* BaCu₂Si (Pmmn), (100) slab, 8.3 Å film: r2SCAN surface energy 0.87 J/m²
* YAu5 (F-43m), neutral Y vacancy, 24-atom cell, Y-rich: LDA (remark: doubtful: it includes the strain energy of another functional's geometry) formation energy 4.30 eV
* Cr₃Fe₂Ir₄ (Immm): r2SCAN (remark: not the ground state; doubtful: two programs disagree under PBEsol) magnetic moment 0.81 μB per atom
* rock-salt GaN (Fm-3m), Eu substituting for Ga, 1 in 27: r2SCAN+SOC net spin moment of the cell 5.979 μB, largest spin moment on one atom 5.954 μB, largest orbital moment on one atom, in size 0.669 μB
* cubic Laves phase Cr₂Ti, substitutional yttrium on the titanium site (Y_Ti), 1 in 8: r2SCAN density of states within about 0.4 eV of the Fermi level 0.737 states/eV per atom
* AgS₄ScTi (Imma): r2SCAN formation energy -1.48 eV per atom
* GaPd₂Sr (P6₃/mmc), (101̄0) slab, 11.3 Å film: PBEsol density of states within about 0.2 eV of the Fermi level 0.527 states/eV per atom
* As₂Au₃K₃ (R3̄m), substitutional lead on the gold site (Pb_Au), 1 in 12: r2SCAN lattice constant a 6.157 Å, lattice constant c 20.81 Å, mean distance from the doped site to its 2 nearest neighbours 2.996 Å, change in volume per atom 1.725 %
* HfTi2Ni2Si3 (Pm), Cu substituting for Ni (5-fold site), 1 in 8: LDA (remark: doubtful: it includes the strain energy of another functional's geometry) substitution energy 0.97 eV
* Br₅PRb₂ (I4mm), (100) slab, 19.3 Å film: mBEEF electron affinity 3.54 eV
* AlAs₂Ga₂Sb (P3m1), substitutional silicon on the arsenic site (Si_As) (site 1 of 4), 1 in 12: N12 substitution energy 1.24 eV
* S₂Sc₂Te (Immm), (010) slab, 5.1 Å film: HISS electron affinity 3.39 eV